Simulation summary

Calculations on diffusion of interstitial sodium in orthorhombic zirconium disilicide (Cmcm) (c < a < b setting) with r²SCAN yield a sodium Bader net charge in the minimum-energy state of 0.72 e, a magnetic moment of Na in the lowest-energy state of 0 Bohr magnetons, a defect relaxation volume in the ground state of 20.4 Å³, a d_min(Na-Si) in the lowest-energy configuration of 2.46 Å and a d_min(Na-Zr) in the lowest-energy configuration of 2.65 Å.
With r²SCAN, we obtain for Na occupying an interstitial site at the IDB* polarity inversion boundary parallel to (101̄0) in hexagonal indium(III) nitride (P6₃mc) (charge state +1) a sodium Bader net charge at the most energetically favourable site within the fault of 0.81 e, a shortest interatomic distance from Na at its lowest-energy position in the fault of 2.337 Å, a Bader charge of Na far from the fault of 0.80 e and a shortest bond length of Na in the bulk-like region away from the fault of 2.278 Å.
Calculations on interstitial Na in NiSi2 (Fm-3m) with r²SCAN yield a q_Bader(Na) of 0.74 e, a magnetic moment on the Na atom of 0 Bohr magnetons, an Ω_rel of 17.3 Å³, a nearest Na–Si separation of 2.48 Å and a nearest Na–Ni separation of 2.72 Å.